DFT results

magnesia, Ti_Mg–N_O, charge 0, spin 1/2, about C4v symmetry, nucleus: Ti with 1 N at 1.89 Å and 5 O at 2.13 to 2.20 Å, part of the defect and with the most spin
functional: HSE06
remark: transition-metal guests' couplings missed their lab check; the orbital term is left out, and may be large
axial component of the ⁴⁷Ti hyperfine tensor, (A∥ − a_iso)/2: 16.8 MHz